According to PBE+D3(BJ), TaW3S2Se6 (Pm) (-0.75% uniaxial strain along [001]) has a first-shell S bond distance (max.) of 2.425 Å and an avg. transverse strain εT of 0.038 %.
According to DFT (PBE), Mo1 N2 Nb1 (P-3m1) (P-3m1 atomic arrangement with 62% mixed pairs) has a formation energy from the elements of -0.7 eV/atom.
At the DFT-LDA level, ordered In0.8Al0.2As (R3m) shows a volume per atom of 27 Å³ per atom.
At the DFT (PBE) level, ordered Ga0.75Al0.25P (Amm2) (+1% biaxial strain parallel to (001)) shows a direction-averaged hole mass mh (harmonic mean) of 0.227 m0, a strain energy of 1.655 meV per atom and a mean in-plane normal stress in the tension-positive convention of 1.268 GPa.